First-principles data

r2SCAN+rVV10 predicts that BaCeNiSe4 (P2_1/m) has a DOS(EF) of 0.53 per eV per atom.
DFT-r2SCAN gives Ca6AgGa (I4/mmm) a bulk modulus K of 25 GPa.